DFT results

We ran PET-OMat-S (machine-learned potential) on Mn₅Al in P4/mmm and found that its bulk modulus is 132 GPa.
We ran PET-OMat-S (machine-learned potential) on Pd₅In in Cmmm and found that its bulk modulus is 148 GPa.
We ran PBEsol on Ta2TiSi3C6 in P3m1 and found that its bulk modulus is 205 GPa.
When Li₂SnSTe₂ in P3m1 is calculated with PBEsol, the bulk modulus is 33 GPa.
When Cu2CdPbS2Se2 in Fmm2 is calculated with PBEsol, the bulk modulus is 63 GPa.
We ran MACE-MPA-0 (machine-learned potential) on SnPbGe4S2Te4 in Cm and found that its bulk modulus is 32 GPa.
We ran PBEsol on BeCN₂ in I4̄m2 and found that its bulk modulus is 124 GPa.
When BiCuO₂ in P6₃/mmc is calculated with PBEsol, the bulk modulus is 107 GPa.